Calculated properties

* amorphous In-Zn oxide (In:Zn = 1:5), Zn atom (bonded to 4 O; 3.67 Å from the defect) at an O vacancy holding one H (charge -1; as H on metal; the missing O was bonded to 2 In and 2 Zn; nearest metals Zn at 1.8 Å, Zn at 2.0 Å, In at 2.3 Å, In at 2.7 Å and Zn at 3.4 Å): HSE06 on r2SCAN geometries (remark: such values missed their lab check; a learned potential made the glass; it may ionize in a larger cell; metals trap two of the electrons, and in HSE06 such forms are almost never as stable as charge +1) electric quadrupole interaction constant C_Q(⁶⁷Zn) -11.7 MHz
* amorphous Ga-Zn mixed oxide with a molar Ga-to-Zn ratio of 5:1, Zn atom (bonded to 6 O at 1.93 to 2.41 Å), quenched structure 3, no defects: r2SCAN with semicore states (remark: such values missed their lab check; a learned potential made the glass) electric quadrupole interaction constant C_Q(⁶⁷Zn) -22.5 MHz
* In-Ga-Zn oxide (amorphous, 2:1:2 metal atomic ratio), Zn atom (bonded to 4 O; to 5 O without the defect; 2.20 Å from the defect) at an O vacancy with one H 2.9 Å away (charge -1; as H on metal; the missing O was bonded to 2 Ga and 1 Zn; the metals nearest to the vacant site are In at 2.1 Å, In at 2.1 Å, Zn at 2.2 Å, Zn at 3.3 Å and Ga at 3.4 Å): HSE06 on r2SCAN geometries (remark: such values missed their lab check; a learned potential made the glass; it may ionize in a larger cell; metals trap two of the electrons, and in HSE06 such forms are almost never as stable as charge +1; includes a lasting rearrangement of the glass) electric quadrupole interaction constant C_Q(⁶⁷Zn) -29.6 MHz
* amorphous Ga-Zn mixed oxide with a molar Ga-to-Zn ratio of 1:1, Zn atom (bonded to 4 O at 1.96 to 2.07 Å), quenched structure 4, no defects: LAK on r2SCAN geometries (remark: such values missed their lab check; a learned potential made the glass) electric quadrupole interaction constant C_Q(⁶⁷Zn) 21.6 MHz
* In-Ga-Zn oxide (amorphous, 1:3:6 metal atomic ratio), Zn atom (bonded to 4 O; 3.76 Å from the defect) at an O vacancy holding two H (charge 0; as two H on metals; the missing O was bonded to 1 Ga and 3 Zn; nearest metals Ga at 1.6 Å, Zn at 2.1 Å, Zn at 2.2 Å, Zn at 2.7 Å and Zn at 3.4 Å): DFT-r2SCAN (remark: such values missed their lab check; a learned potential made the glass) electric quadrupole interaction constant C_Q(⁶⁷Zn) 14.5 MHz, asymmetry ηQ of the quadrupole coupling tensor 0.29
* In-Ga-Zn oxide (amorphous, 3:1:1 metal atomic ratio), Zn atom (bonded to 5 O; to 4 O without the defect; 2.56 Å from the defect) at interstitial H (charge -1; as a hydroxyl; nearest metals Zn at 2.6 Å, In at 2.9 Å, In at 2.9 Å, Ga at 3.0 Å and In at 3.1 Å): LAK on r2SCAN geometries (remark: such values missed their lab check; a learned potential made the glass; it may ionize in a larger cell; metals trap two of the electrons, and in HSE06 such forms are almost never as stable as charge +1) electric quadrupole interaction constant C_Q(⁶⁷Zn) -10.4 MHz
* amorphous In-Zn oxide (In:Zn = 2:1), Zn atom (bonded to 4 O; 3.19 Å from the defect) at an O vacancy with one H 4.4 Å away (charge -1; as H on metal; the missing O was bonded to 2 In and 2 Zn; the metals nearest to the vacant site are In at 1.8 Å, In at 2.0 Å, Zn at 2.2 Å, Zn at 3.2 Å and In at 3.5 Å): HSE06 on r2SCAN geometries (remark: such values missed their lab check; a learned potential made the glass; the structure isn't a minimum in HSE06; it may ionize in a larger cell; metals trap two of the electrons, and in HSE06 such forms are almost never as stable as charge +1) electric quadrupole interaction constant C_Q(⁶⁷Zn) 8.5 MHz
* In-Ga-Zn oxide (amorphous, 1:4:1 metal atomic ratio), Zn atom (bonded to 4 O; 3.71 Å from the defect) at an O vacancy holding one H (charge +1; as H on metal; the missing O was bonded to 2 Ga and 1 Zn; nearest metals Ga at 1.9 Å, Ga at 1.9 Å, Zn at 2.3 Å, Zn at 3.6 Å and Zn at 3.7 Å): DFT-r2SCAN (remark: such values missed their lab check; a learned potential made the glass; the sign means little, as η is near 1) electric quadrupole interaction constant C_Q(⁶⁷Zn) -17.5 MHz, asymmetry ηQ of the quadrupole coupling tensor 0.91
* amorphous Ga-Zn oxide (Ga:Zn = 1:2), Zn atom (bonded to 4 O; 2.42 Å from the defect) at an O vacancy holding two H (charge +2; as one H on metal and a hydroxyl; the missing O was bonded to 1 Ga and 3 Zn; nearest metals Zn at 1.7 Å, Zn at 2.0 Å, Zn at 2.9 Å, Ga at 3.0 Å and Zn at 3.1 Å): LAK on r2SCAN geometries (remark: such values missed their lab check; a learned potential made the glass; includes a lasting rearrangement of the glass) electric quadrupole interaction constant C_Q(⁶⁷Zn) 39.9 MHz
* amorphous In-Zn mixed oxide with a molar In-to-Zn ratio of 1:2, Zn atom (bonded to 4 O; 3.58 Å from the defect) at an O vacancy holding two H (charge +2; as one H on metal and a hydroxyl; the missing O was bonded to 2 In and 2 Zn; nearest metals Zn at 1.9 Å, In at 2.4 Å, Zn at 2.7 Å, In at 2.7 Å and Zn at 3.1 Å): LAK on r2SCAN geometries (remark: such values missed their lab check; a learned potential made the glass) electric quadrupole interaction constant C_Q(⁶⁷Zn) 25.7 MHz
* amorphous Ga-Zn mixed oxide with a molar Ga-to-Zn ratio of 1:5, Zn atom (bonded to 4 O at 1.96 to 2.12 Å) (the lower in coupling of 2 such), quenched structure 4, no defects: r2SCAN with semicore states (remark: such values missed their lab check; a learned potential made the glass) electric quadrupole interaction constant C_Q(⁶⁷Zn) 23.6 MHz
* amorphous In-Zn oxide (In:Zn = 1:1), Zn atom (bonded to 4 O; to 5 O without the defect; 2.46 Å from the defect) at an O vacancy (charge +2; the missing O was bonded to 2 In and 2 Zn; nearest metals In at 2.2 Å, Zn at 2.3 Å, Zn at 2.5 Å, In at 2.7 Å and Zn at 2.9 Å): DFT-r2SCAN (remark: such values missed their lab check; a learned potential made the glass; includes a lasting rearrangement of the glass) electric quadrupole interaction constant C_Q(⁶⁷Zn) 40.8 MHz, asymmetry ηQ of the quadrupole coupling tensor 0.42